## tetragonal Rb5RhSeO2 (space group P4/mmm)
PBEsol results
shear modulus (Hill average): 10.61 GPa
Young's modulus (Hill average): 27.53 GPa
elastic constant C11: 41.33 GPa
elastic constant C12: 7.20 GPa
elastic constant C13: 12.89 GPa
elastic constant C33: 60.61 GPa

## tetragonal Al5PtPd2 (space group I4/mmm)
EAM (force field) results
shear modulus (Hill average): 45.75 GPa
Young's modulus (Hill average): 122.8 GPa
elastic constant C11: 178.6 GPa
elastic constant C12: 113.3 GPa
elastic constant C13: 105.6 GPa
elastic constant C33: 160.0 GPa

## monoclinic Rb2PbCl4 (space group C2/m)
PET-OMat-S (machine-learned potential) results
remark: doubtful: it relaxed to a cell whose proportions differ from the given one's by over 8%
shear modulus (Hill average): 6.80 GPa
Young's modulus (Hill average): 17.42 GPa
Poisson's ratio (Hill average): 0.281
longitudinal speed of sound in a polycrystal: 2.528 km/s
transverse speed of sound in a polycrystal: 1.395 km/s
elastic Debye temperature: 141.1 K

## trigonal Sn2Si5C (space group P3m1)
MACE-MPA-0 (machine-learned potential) results
shear modulus (Hill average): 17.92 GPa
Young's modulus (Hill average): 49.27 GPa
elastic constant C11: 74.69 GPa
elastic constant C12: 46.20 GPa
elastic constant C13: 64.71 GPa
elastic constant C33: 133.9 GPa

## trigonal Ga6N4PAs (space group P3m1)
r2SCAN results
shear modulus (Hill average): 76.64 GPa
Young's modulus (Hill average): 192.2 GPa
elastic constant C11: 234.8 GPa
elastic constant C12: 74.46 GPa
elastic constant C13: 70.13 GPa
elastic constant C33: 276.4 GPa

## Al2SnN (space group P63/mmc)
PET-MAD-S 1.6 (machine-learned potential) results
remark: doubtful: it relaxed to a cell whose proportions differ from the given one's by over 8%
shear modulus (Hill average): 33.60 GPa
Young's modulus (Hill average): 90.82 GPa
elastic constant C11: 184.3 GPa
elastic constant C12: 84.24 GPa
elastic constant C13: 77.75 GPa
elastic constant C33: 108.2 GPa

## monoclinic Fe5Ni2 (space group C2/m)
MACE-MPA-0 (machine-learned potential) results
shear modulus (Hill average): 63.69 GPa
Young's modulus (Hill average): 170.9 GPa
Poisson's ratio (Hill average): 0.342
longitudinal speed of sound in a polycrystal: 5.748 km/s
transverse speed of sound in a polycrystal: 2.819 km/s
elastic Debye temperature: 414.7 K

## monoclinic PbSi4O9 (space group C2)
MACE-MPA-0 (machine-learned potential) results
shear modulus (Hill average): 72.68 GPa
Young's modulus (Hill average): 185.3 GPa
Poisson's ratio (Hill average): 0.275
longitudinal speed of sound in a polycrystal: 6.987 km/s
transverse speed of sound in a polycrystal: 3.894 km/s
elastic Debye temperature: 572.4 K